Calculated properties

formula & symmetry & theory & formation enthalpy [eV/atom] \\
\hline
VMoS2Se2 & P-6m2, hexagonal & rVV10 & -0.78 \\